First-principles data

compound; space group; case; theory; remark; lattice thermal conductivity κL at 200 K [W/(m K)]; lattice thermal conductivity κL at 400 K [W/(m K)]; lattice thermal conductivity κL at 600 K [W/(m K)]
4H-SiC; No. 186; point defect Al_C, 4H, h-site C, charge +3, 2 unpaired electrons, Al off-site, interstitial-plus-vacancy-like, no free-carrier scattering, 1×10²⁰ cm⁻³, direction-averaged; PBEsol (partly with r2SCAN force constants) + T-matrix and Boltzmann transport; "the same calculation in r2SCAN missed its lab check on dopants that give free carriers; the defect's scattering is probably a little low; leaves out scattering by the defect's spin or reorientation; from a small supercell, whose images affect the defect strongly"; 186; 92.9; 67.2
zinc-blende InAs; -; point defect Cr_In, q = +1, S = 2/2, without phonon–carrier scattering, n_def = 1×10²⁰ cm⁻³; r2SCAN + T-matrix and Boltzmann transport; "this method missed its lab check on dopants that give free carriers; the defect's scattering is probably a little low; leaves out scattering by the defect's spin or reorientation; the host's gap nearly or wholly closes in this functional"; 23.1; 12.4; 8.15
wurtzite BeO; -; point defect C_Be, orientationally averaged, 1×10²⁰ cm⁻³ defects in the -2 charge state, C displaced on relaxation into an interstitial–vacancy-like pair, without phonon–carrier scattering; HSE06 (partly with r2SCAN force constants) + T-matrix and Boltzmann transport; "the same calculation in r2SCAN missed its lab check on dopants that give free carriers; the defect's scattering is probably a little low"; 174; 108; 83.5
β-Ga2O3; C2/m; Cr on Ga's site, octahedral Ga site, charge +1, 2 unpaired electrons, no free-carrier scattering, 1e20 defects/cm³, averaged over directions; PBEsol (partly with r2SCAN force constants) + T-matrix and Boltzmann transport; "the same calculation in r2SCAN missed its lab check on dopants that give free carriers; the defect's scattering is probably a little low; leaves out scattering by the defect's spin or reorientation; the change in the bonds probably reaches beyond the atoms calculated; sensitive to a small gap between the defect's levels"; 24.1; 11.3; 7.46
ZnInGaO4 (zinc indium gallium oxide); No. 160; point defect Sr_Ga, ordered host, defect charge -1, defect density 1E20/cm³, carrier scattering of phonons omitted, direction-averaged; PBEsol (partly with r2SCAN force constants) + T-matrix and Boltzmann transport; "the same calculation in r2SCAN missed its lab check on dopants that give free carriers; the defect's scattering is probably a little low; the real, disordered material conducts heat much less well"; 27.5; 12.9; 8.57
beta-Si3N4; -; point defect Na_i, charge state +1, free-carrier scattering neglected, defect concentration 1 × 10²⁰ cm⁻³, directionally averaged; r2SCAN + T-matrix and Boltzmann transport; "this method missed its lab check on dopants that give free carriers; the defect's scattering is probably a little low; this method makes the pure crystal's conductivity far too high; rough, as an atom is too loosely held to be harmonic"; 232; 108; 69.4
zinc-blende BAs; -; point defect Ti_B, defect charge -1, 2S = 2, off-center Ti (vacancy-interstitial-like geometry), n_def = 1×10²⁰ cm⁻³, phonon-carrier scattering not included; r2SCAN + T-matrix and Boltzmann transport; "this method missed its lab check on dopants that give free carriers; leaves out scattering by the defect's spin or reorientation"; 136; 73.9; 56.3
cubic diamond (C); -; point defect Ti_C, q = -1, S = 1/2, n_def = 1 × 10²⁰ cm⁻³, no scattering by free electrons or holes; r2SCAN + T-matrix and Boltzmann transport; "this method missed its lab check on dopants that give free carriers; leaves out scattering by the defect's spin or reorientation; rough, as its electronic state depends on the k-points"; 718; 418; 376
monoclinic ZrO2; P21/c; vacancy on O's site, threefold O site, neutral, 1e20 defects/cm³, averaged over directions; PBEsol (partly with r2SCAN force constants) + T-matrix and Boltzmann transport; "the same calculation in r2SCAN missed its lab check; the change in the bonds probably reaches beyond the atoms calculated; the host's anharmonic force constants fit less well than usual; a lower structure may have been missed; this charge state may not be the stable one"; 14.6; 7.32; 5.13
monoclinic HfO2; No. 14; point defect As_i, charge state +3, free-carrier scattering neglected, defect concentration 1 × 10²⁰ cm⁻³, directionally averaged; r2SCAN + T-matrix and Boltzmann transport; "this method missed its lab check on dopants that give free carriers; the defect's scattering is probably a little low; the host's anharmonic force constants fit less well than usual"; 13.5; 7.56; 5.46
wurtzite AlN; -; point defect As_Al, q = -1, spin 1/2, defects at 1×10²⁶ m⁻³, phonon-electron scattering omitted, mean over crystal directions; HSE06 (partly with r2SCAN force constants) + T-matrix and Boltzmann transport; "the same calculation in r2SCAN missed its lab check on dopants that give free carriers; the defect's scattering is probably a little low; leaves out scattering by the defect's spin or reorientation; from a small supercell, whose images affect the defect strongly"; 143; 85.5; 64.2
zinc-blende AlSb; -; point defect H_Sb, neutral, off-site H, vacancy–interstitial-like, defect concentration 1×10²⁰ cm⁻³; PBEsol (partly with r2SCAN force constants) + T-matrix and Boltzmann transport; "the same calculation in r2SCAN missed its lab check; rough, as an atom is too loosely held to be harmonic"; 8.41; 5.96; 4.69
alpha-Al2O3; R-3c; C on O's site, neutral, 2 unpaired electrons, 1e20 defects/cm³, averaged over directions; PBEsol (partly with r2SCAN force constants) + T-matrix and Boltzmann transport; "the same calculation in r2SCAN missed its lab check; leaves out scattering by the defect's spin or reorientation"; 62.9; 23.9; 15.4
ZnTe (zinc telluride); No. 216; point defect F_Te, charge state +1, off-center F, free-carrier scattering neglected, defect concentration 1×10²⁰ cm⁻³; r2SCAN + T-matrix and Boltzmann transport; "this method missed its lab check on dopants that give free carriers; the defect's scattering is probably a little low"; 8.72; 5.66; 4.22